Rh(CH2CHCH2)(CO)2 on Al/Rh-terminated RhAl(110) with 2.0 preadsorbed CH3CH(CH2)CH3 per nm², surface cell area 1.01 nm² by rev-vdW-DF2 (remark: the layer rearranges into a higher form than its reference, and a lower one may exist) → minimum bond length from adsorbed-species rhodium to surface aluminum 2.37 Å, d_min(Rh_ads-Rh_surf) 2.78 Å, minimum bond length from adsorbed-species carbon to surface rhodium 2.04 Å, longest Rh-C bond length in the adsorbate 2.42 Å, largest C-C bond length inside the adsorbate 1.48 Å, adsorbate C–O bond length 1.18 Å